Simulation summary

baddeleyite (ZrO2), (Ga_Zr–N_O) defect complex, charge +3, spin 1/2, on the O site with 3 Zr at a mean 2.09 Å, about C1 symmetry / PBEsol on HSE06 geometries / combined contribution of all gallium atoms to the net spin magnetisation: 0.02 electrons / combined contribution of all nitrogen atoms to the net spin magnetisation: 0.47 electrons / combined contribution of all oxygen atoms to the net spin magnetisation: 0.45 electrons / combined contribution of all zirconium atoms to the net spin magnetisation: 0.06 electrons
beta-Ga2O3 (C2/m), Tc on Ga's site, charge +2, spin 1, on the Ga site with 6 O at a mean 2.00 Å, about C1 symmetry / HSE / combined contribution of all gallium atoms to the net spin magnetisation: 0.05 electrons / combined contribution of all oxygen atoms to the net spin magnetisation: 0.35 electrons / combined contribution of all technetium atoms to the net spin magnetisation: 1.59 electrons